Simulation summary

formula & symmetry & case & functional & remark & result \\
\hline
tetragonal NaLiAg2HfS4 & P-42m & +2% (001) biaxial strain & r2SCAN & - & energy relative to the unstrained cell 4.326 meV/atom; mean in-plane stress, positive in tension 1.355 GPa \\
monoclinic In3Ga2P2Sb3 & C2 & +0.8% (010) biaxial strain & r²SCAN+D3(BJ) & - & energy relative to the unstrained cell 0.959 meV/atom; mean in-plane stress, positive in tension 0.676 GPa \\
rutile GeO2 & - & uniaxially strained by +2% along [001] & AM05 & - & energy relative to the unstrained cell 4.498 meV/atom; uniaxial stress, positive in tension 7.711 GPa \\
orthorhombic TaNbAsP & Pmm2 & -3% (001) biaxial strain & SevenNet-l3i5 (machine-learned potential) & - & energy relative to the unstrained cell 29.18 meV/atom; mean in-plane stress, positive in tension -9.007 GPa \\
Cu2InGaS4 & I-4 & -0.75% uniaxial strain along [110] & r2SCAN & - & energy relative to the unstrained cell 0.304 meV/atom; uniaxial stress, positive in tension -0.662 GPa \\
trigonal Ga3Al3P2Sb4 & P3m1 & +1.5% strain along [11-20], no Poisson relaxation & LDA & - & energy relative to the unstrained cell 1.730 meV/atom; uniaxial stress, positive in tension 1.553 GPa \\
triclinic AgCuCdSnSeS3 & P1 & (010)-plane biaxial strain: +3%, cell clamped out of plane & LDA & - & energy relative to the unstrained cell 19.13 meV/atom; mean in-plane stress, positive in tension 4.291 GPa \\
tetragonal LiZnPO4 & I-4 & uniaxially strained by +1% along [100] & PBEsol & - & energy relative to the unstrained cell 0.211 meV/atom; uniaxial stress, positive in tension 0.579 GPa \\
rhombohedral ordered Ge0.75Si0.25 & R3m & -1% (0001) biaxial strain & PBEsol & - & energy relative to the unstrained cell 2.547 meV/atom; mean in-plane stress, positive in tension -1.886 GPa \\
orthorhombic Ag8CuNi & Cmmm & -3% (001) biaxial strain & r2SCAN & doubtful & energy relative to the unstrained cell 12.01 meV/atom \\
cubic Ni3SnN & Pm-3m & -3% (111) biaxial strain & HSE06 & doubtful: the k-mesh, or the interpolation on it, may be too coarse & energy relative to the unstrained cell 4.278 meV/atom; mean in-plane stress, positive in tension -4.133 GPa \\
monoclinic CdSn2I6 & C2/m & uniaxially strained by -0.5% along [100] & r²SCAN+rVV10 & - & energy relative to the unstrained cell 0.058 meV/atom; uniaxial stress, positive in tension -0.076 GPa \\
Rh3Zn2Sb & P-3m1 & +1% uniaxial strain along [11-20] & PET-OMat-S (machine-learned potential) & - & energy relative to the unstrained cell 0.612 meV/atom; uniaxial stress, positive in tension 1.363 GPa \\
hexagonal SrMgAl4 & P6/mmm & +2% strain along [11-20], no Poisson relaxation & vdW-DF-cx & doubtful: the k-mesh, or the interpolation on it, may be too coarse & energy relative to the unstrained cell 2.008 meV/atom; uniaxial stress, positive in tension 1.667 GPa \\
Al2CO & P-4m2 & +2% biaxial strain in the (001) plane, other dimensions held & r2SCAN & - & energy relative to the unstrained cell 11.05 meV/atom; mean in-plane stress, positive in tension 7.877 GPa \\
α-Zn2V2O7 & C2/c & uniaxially strained by -1.5% along [001] & MS-PBEl & doubtful: the cell may not be fully relaxed & energy relative to the unstrained cell 0.769 meV/atom \\